Compound & Space group & System & Functional & Remark & Result \\
\hline
CuAu-ordered Ga₂PAs & P4̄m2 & - & GFN1-xTB (tight binding) & - & frequency of the lowest Γ-point optical mode (negative values denote imaginary frequencies) 75.24 cm-1 \\
A15 niobium-germanium & - & - & rev-vdW-DF2 & doubtful: it includes the strain energy of another functional's geometry & E_f -0.29 eV atom⁻¹ \\
Ge3Si3N8 & R3 & +1% uniaxial strain along [0001] & GGA-PBE & - & a-axis lattice constant 9.422 angstrom; c 5.853 angstrom; mass per unit volume 4.585 g/cm³; mean distance to the closest neighbouring atom 1.776 angstrom; minimum distance from Si to its nearest neighbors 1.746 angstrom; distance from silicon to the furthest atom in its first coordination sphere 1.799 angstrom \\
Ba4MgZnAs4 & I222 & - & PET-OMat-S (machine-learned potential) & - & G_Hill 17.79 GPa; Hill Young's modulus EH 45.81 GPa; Poisson's ratio (Voigt–Reuss–Hill average) 0.287; longitudinal acoustic velocity (polycrystalline average) 3.502 km s⁻¹; transverse elastic wave velocity in the polycrystal 1.914 km s⁻¹; ΘD (elastic) 199.9 K \\